Calculated properties

monoclinic CaIrNbO₆ [P2₁] | r2SCAN+rVV10 | ΔE_f: -2.23 eV/atom
trigonal KY(SO₄)₂ (potassium yttrium sulfate) [P3̄m1] | HSE | volume per atom: 16.9 Å^3/atom
tetragonal Ti₂F₇ [I4/mmm] | r2SCAN+U | ΔE_f: -3.62 eV/atom
tetragonal BaGa₂O₄ (barium gallate) [I4̄] | r²SCAN | volume per atom: 16.6 Å^3/atom
tetragonal Nd₂Au₂Bi [P4/mbm] | GGA-PBE | volume per atom: 26.8 Å^3/atom
monoclinic RbCrCl₃ [C2/c] | r2SCAN+rVV10 | theoretical minimum direct band gap: 1.13 eV
S4I [P21/m] | r2SCAN+D4 | ΔE_f: 0.01 eV/atom
tetragonal La₅S₄Cl [I4/m] | r²SCAN | calculated density: 5.60 g/cc | formation energy with respect to competing phases: 3 meV per atom | E_coh: 5.59 eV/atom | DOS at the Fermi level: 0.58 per eV per atom
monoclinic Na₄ReN₃ [Cc] | r²SCAN | theoretical minimum direct band gap: 2.99 eV
orthorhombic SrCaPb [Pnma] | r2SCAN with spin-orbit coupling | valence-band-edge spin splitting calculated with r²SCAN: 0.000 meV | valence-band-edge Rashba constant calculated with r²SCAN: 0.00 eV Å | CB-edge spin splitting Δ_c from r2SCAN: 0.000 meV | r2SCAN Rashba coefficient α_R at the CBM: 0.00 eV Å | valence-band-edge valley splitting calculated with r²SCAN: 0.000 meV
orthorhombic KY₂NiO₅ [Pnma] | r2SCAN+U (remark: the magnetic order is undecided) | largest atomic magnetic moment: 0.94 μB | volume magnetization μ_0M: 0.10 T | FM stabilisation energy against the most favourable competing order: 0.0 meV per magnetic atom
rhombohedral Ga₄AlAs₅ [R3m] | HSE | theoretical VBM–CBM gap: 1.51 eV; vs experiment: Al0.2Ga0.8As (alloy, F-43m): band gap 1.76 eV (film, low temperature, -400 mV bias, photocurrent onset)